We ran r2SCAN on Rh on C's site in Si2CN4 (space group Aea2) (remark: this charge state isn't settled) and found that its distance from the Rh atom to its nearest neighbour, N (charge 0) is 1.73 Å, its displacement of the Rh atom from the lattice site (charge 0) is 1.05 Å, its distance from the Rh atom to its nearest neighbour, N (charge -1) is 1.77 Å and its displacement of the Rh atom from the lattice site (charge -1) is 1.27 Å. When the point defect Rh_Y in YAl₃N₄ (space group Cm) (ordered phase of the alloy) is calculated with DD-RSH-CAM, the distance from the Rh atom to its nearest neighbour, N (charge 0) is 1.96 Å, the displacement of the Rh atom from the lattice site (charge 0) is 0.05 Å, the distance from the Rh atom to its nearest neighbour, N (charge -1) is 2.11 Å, the displacement of the Rh atom from the lattice site (charge -1) is 0.12 Å, the distance from the Rh atom to its nearest neighbour, N (charge -2) is 2.09 Å and the displacement of the Rh atom from the lattice site (charge -2) is 0.34 Å.